Calculated properties

With r²SCAN, we obtain for dissolved Ga in V2N [P-31m] (rich limits set by the pure elements or spontaneous vacancies, ignoring other compounds) (remark: not checked against measurements) an activation energy for interstitial diffusion at equilibrium under V-rich conditions, referenced to the most stable site of 4.13 eV and an activation energy for interstitial diffusion at equilibrium under N-rich conditions, referenced to the most stable site of 5.77 eV. Calculations on the reaction O-W(NtBu)2(NMe2)* + H → O-W(NtBu)2* + HNMe2 (ligand's removal by a hydrogen atom; following O-H* + W(NtBu)2(NMe2)2 → O-W(NtBu)2(NMe2)* + HNMe2; the grafted W is bonded to one O of the surface) on α-cristobalite SiO2(101) surface with 4.9 single silanol groups/nm² (in-plane supercell area of 1.63 nm²) with r²SCAN+rVV10 yield a pre-reaction HOMO level of the slab relative to E_vac of -5.59 eV, a pre-reaction slab LUMO (vs. vacuum) of -1.38 eV and an outward dipole moment of the cell at the transition state relative to the unreacted surface of 0.12 e Å. With HSE, we obtain for the Ir(Ga) defect in ordered Ga0.25Al0.75P [P-43m, cubic] (chemically ordered alloy) a closest iridium–phosphorus distance, charge state +2 of 2.26 angstrom, a Δr(Ir) from the lattice site, q = +2 of 0.01 angstrom, a closest iridium–phosphorus distance, charge state +1 of 2.28 angstrom, a Δr(Ir) from the lattice site, q = +1 of 0.08 angstrom, a closest iridium–phosphorus distance, charge state 0 of 2.31 angstrom and a Δr(Ir) from the lattice site, q = 0 of 0.00 angstrom. With ωB97M-V/C-PCM//B3LYP-D4, we obtain for the reaction of the WO3 model cluster WO2(OH)-OWO2OH with HF2⁻ and NH4⁺ in water that breaks the W–O bond (microsolvated by 3 additional waters, etchant at 1 mol L⁻¹ with its components already associated, alternative to the lowest-energy path found, new group first adds to the metal) (remark: this method missed its lab check; the metal has fewer neighbors than in many solids, so may react far more easily than its film; the metal may hold too few waters; ωB97M-V's barriers on metals are below measured ones; forms with a further bridge, which can be much lower, were left out) a Gibbs free energy barrier at 25 °C (largest rise from the reactants or any preceding minimum) of 71.7 kJ mol⁻¹. Calculations on the cleavage of the Al–As bond by aqueous OH⁻ in the AlCl2(H2O)-AsH2 cluster model of AlAs (3 further explicit H2O molecules, [etchant] 1 M, other than the lowest path found, hydrolysis pathway) with PBE0-D3(BJ)/SMD//B3LYP-D4 (remark: this method missed its lab check; the metal has fewer neighbors than in many solids, so may react far more easily than its film; the metal may hold too few waters; ωB97M-V's barriers on metals are below measured ones) yield a Gibbs free energy barrier at 25 °C (largest rise from the reactants or any preceding minimum) of 56.0 kJ mol⁻¹. Calculations on an N dangling bond (backed by two Si) with added F near the interface of Si3N4 on the polar faces of Al0.25Ga0.75N (1.8 Å deep in a-Si3N4 on N-face Al0.25Ga0.75N (000-1), interface 2) with r²SCAN (remark: one site in one model; the site was built around H, so may be tight; a lower structure may be missing; a nearby site is lower; a lower state of another sort isn't counted; not checked against measurements) yield a dissociation energy for release of a free F atom, defect charge q = 0 in both initial and final states of 2.28 eV and a dissociation energy for release of a free F atom, defect charge q = -1 in both initial and final states of 0.03 eV. Calculations on the band of the symmetric Hf-Cl stretch of Cl bonded to Hf (one mode per cell) at the reacting site after the step HfCl4 → HfCl3* + Cl* on bare m-WO3(001) (in-plane cell area of 1.1 nm²) with r²SCAN+rVV10 (remark: the product may have lower forms) yield an average length of the stretching bonds of 2.301 angstrom and a Cartesian interatomic force constant along the bond of 16.0 eV/Å². Calculations on oxygen vacancy (V_O) close to the interface between amorphous La2O3 and amorphous HfO2 (interface 2, depth 3.2 Å into a-HfO2, 3 hafnium neighbors) with r²SCAN (remark: one site in one model; not converged with the cell's size; a lower structure may be missing; the same calculation in HSE06 missed its lab check) yield a U_eff (q = +1) of 0.15 eV.